Calculations on gaseous WCl5(py) (name: pentachloro(pyridine)tungsten) with r2SCAN-D4//ωB97X-D3(BJ) (remark: not checked against measurements) yield a vertical ionization energy of 7.64 eV, an adiabatic ionization energy of 7.54 eV, a vertical electron affinity of 2.63 eV, an adiabatic electron affinity of 2.98 eV and an anion vertical detachment energy of 3.11 eV.